Ca2PdH6 (I4/mmm) by DFT-r2SCAN => Ca 3d partial density of states at the Fermi level per eV per Ca atom 0.084, Pd 4d partial density of states at the Fermi level per eV per Pd atom 0.18, H 1s partial density of states at the Fermi level per eV per H atom 0.034
Ti2Pd3 (Cmcm) by DFT-r2SCAN => Ti 3d partial density of states at the Fermi level per eV per Ti atom 1.06, Pd 4d partial density of states at the Fermi level per eV per Pd atom 0.17
WNi3 (Pmmn, No. 59) by DFT-r2SCAN => W 5d partial density of states at the Fermi level per eV per W atom 0.87, Ni 3d partial density of states at the Fermi level per eV per Ni atom 0.46
Co2NiRh (I-4m2, No. 119) by DFT-r2SCAN => Co 3d partial density of states at the Fermi level per eV per Co atom 0.72, Ni 3d partial density of states at the Fermi level per eV per Ni atom 0.48, Rh 4d partial density of states at the Fermi level per eV per Rh atom 0.56
BaY2Mg9 (R-3m, No. 166) by DFT-r2SCAN => Ba 5d partial density of states at the Fermi level per eV per Ba atom 1.08, Y 4d partial density of states at the Fermi level per eV per Y atom 1.95
ScPdAl3 (Pnma, No. 62) by DFT-r2SCAN => Sc 3d partial density of states at the Fermi level per eV per Sc atom 0.96, Pd 4d partial density of states at the Fermi level per eV per Pd atom 0.15, Al 3p partial density of states at the Fermi level per eV per Al atom 0.28
ScTiAl2 (P4/mmm) by DFT-r2SCAN => Sc 3d partial density of states at the Fermi level per eV per Sc atom 1.01, Ti 3d partial density of states at the Fermi level per eV per Ti atom 1.42, Al 3p partial density of states at the Fermi level per eV per Al atom 0.22
La5Pt2Sb (I4/mcm, No. 140) by DFT-r2SCAN => La 5d partial density of states at the Fermi level per eV per La atom 0.93, La 4f partial density of states at the Fermi level per eV per La atom 0.10, Pt 5d partial density of states at the Fermi level per eV per Pt atom 0.15, Sb 5s partial density of states at the Fermi level per eV per Sb atom 0.030, Sb 5p partial density of states at the Fermi level per eV per Sb atom 0.18
ScPdPt (P63/mmc) by DFT-r2SCAN => Sc 3d partial density of states at the Fermi level per eV per Sc atom 0.39, Pd 4d partial density of states at the Fermi level per eV per Pd atom 0.11, Pt 5d partial density of states at the Fermi level per eV per Pt atom 0.15
La3Fe4Si4 (I-43m, No. 217) by DFT-r2SCAN => La 5d partial density of states at the Fermi level per eV per La atom 0.46, La 4f partial density of states at the Fermi level per eV per La atom 0.13, Fe 3d partial density of states at the Fermi level per eV per Fe atom 1.71, Si 3p partial density of states at the Fermi level per eV per Si atom 0.23
Sr2RhSb2 (C2/m, No. 12) by r2SCAN+rVV10 => Sr 4d partial density of states at the Fermi level per eV per Sr atom 0.39, Rh 4d partial density of states at the Fermi level per eV per Rh atom 0.91, Sb 5s partial density of states at the Fermi level per eV per Sb atom 0.028, Sb 5p partial density of states at the Fermi level per eV per Sb atom 0.56
Ag4Zn2Al3 (C2/m, No. 12) by DFT-r2SCAN => Ag 4d partial density of states at the Fermi level per eV per Ag atom 0.049, Zn 3d partial density of states at the Fermi level per eV per Zn atom 0.008, Al 3p partial density of states at the Fermi level per eV per Al atom 0.34